First-principles data

Formula, Space group, Functional, Formation energy from the elements [eV per atom]
IrRh₃, Pmmm, OFR2, -0.02
Ni₄InGe₃, Im3̄m, HSE06, -0.07
SrZn₂Cl₆, C2/m, r2SCAN+D4, -1.84
Al₂NP, Pmn2₁, MS2, -0.87